{"compound": "trinickel aluminide", "space_group": "Pm-3m", "system": "random distribution of Ni on the Al sublattice, defect concentration 48% on the Al sublattice, 12.0 per 100 sites overall, FM starting configuration", "method": "LDA on PBEsol geometries", "remark": "any ferromagnetism of this host is weak, and may not be real", "mean absolute value of the on-site magnetic moments mi [Bohr magnetons]": 0.29, "largest absolute magnetic moment on any atom [Bohr magnetons]": 0.56}
{"compound": "aluminum", "space_group": "Fm-3m", "system": "random distribution of Co on the Al sublattice, 12.0 defects per 100 lattice sites, initialized ferromagnetically", "method": "DFT (PBEsol)", "mean absolute value of the on-site magnetic moments mi [Bohr magnetons]": 0.00, "largest absolute magnetic moment on any atom [Bohr magnetons]": 0.00}